DFT results

compound, symmetry, system, theory, result
tetragonal Sr2CuO2F2, I4/mmm, -, r2SCAN, lowest zone-center optical phonon frequency (negative if imaginary) 41.54 cm-1
tetragonal Sc2O2ClI, P4mm, -, PBEsol, lowest zone-center optical phonon frequency (negative if imaginary) -41.01 cm-1; average high-frequency dielectric constant 5.183; n∞ (orientational average) 2.276; Δn (ne − no) -0.378
4H-SnS2, P63mc, +1.8% shear strain between [0001] and [1-100], r²SCAN+D3(BJ), lowest zone-center optical phonon frequency (negative if imaginary) 25.87 cm-1
cubic HfFeIrZn, F-43m, on the lattice of TiFeIrZn, LDA, lowest zone-center optical phonon frequency (negative if imaginary) 194.2 cm-1
Nb4S3Se5, P3m1, -, GFN1-xTB (tight binding), lowest zone-center optical phonon frequency (negative if imaginary) -40.09 cm-1
tetragonal MgIn2Se4, I-42m, "+1.6% biaxial strain in the (110) plane, other dimensions held", WC, lowest zone-center optical phonon frequency (negative if imaginary) 61.84 cm-1
orthorhombic Ca3SeTe2, Immm, -, HSE06, lowest zone-center optical phonon frequency (negative if imaginary) 76.39 cm-1
monoclinic Mg2ZnC3N6, C2/m, at 16 GPa, r2SCAN, lowest zone-center optical phonon frequency (negative if imaginary) 157.1 cm-1
YSc2InN, P4/mmm, "+1.5% uniaxial strain along [110], other dimensions held", PBEsol, lowest zone-center optical phonon frequency (negative if imaginary) 111.2 cm-1
Ba3As2O8, R-3m, on the lattice of Ba3Ta2O8, r2SCAN, lowest zone-center optical phonon frequency (negative if imaginary) 30.21 cm-1; average high-frequency dielectric constant 3.147; n∞ (orientational average) 1.774; Δn (ne − no) 0.017
trigonal CsRb3K2As2, P3m1, -2% uniaxial strain along [0001], SevenNet-0 (machine-learned potential), lowest zone-center optical phonon frequency (negative if imaginary) 37.08 cm-1
tetragonal ScHfZr2, P4/mmm, -, PET-OMat-S (machine-learned potential), lowest zone-center optical phonon frequency (negative if imaginary) 89.08 cm-1